Simulation summary

ZnBa2P2 (Ibam)
functional: hybrid DFT (HSE06)
computed E_gap: 1.26 eV